{"compound": "Mn2Sn3O8", "space_group": "C2/m", "system": "(100) surface, ending in Mn over 2 O", "method": "r2SCAN+U", "Δz of surface Mn (positive away from the slab center) [Å]": -0.52}
{"compound": "SrLa2IrO6", "space_group": "P21/c", "system": "(010) surface, ending in O over O and LaO, from the bulk band edges", "method": "r2SCAN", "electron affinity χ [eV]": 3.16}